According to rev-vdW-DF2, the reaction Mo(CH2CHCH2)Cp(CO)2* → Mo(CH2CHCH2)Cp(CO)* + CO* on Mo(321) precovered with 10.8 O per nm² (1.67 nm² cell) (remark: this method missed its lab check on clean surfaces' barriers; the barrier may be far too high, as the path may not begin at the reactant's lowest pose; the saddle has no imaginary mode on a rigid slab) has an energy of the transition state relative to the gas-phase reactant of 0.51 eV.